trigonal TiSiC2(11-20) surface [P3m1, trigonal], t_film = 8.1 Å by DFT-PBE → computed direct band gap 1.054 eV
BaSe2 [C2/c], (010) surface, 12.0 Å film by PW91 → computed direct band gap 0.756 eV
Ge3Si3P4As2 [Cm] by HSE06@PBE → computed direct band gap 0.997 eV
cubic NaO3Br(0 0 1) surface [P2_13, cubic], t_film = 13.3 Å by DFT-r2SCAN → computed direct band gap 4.988 eV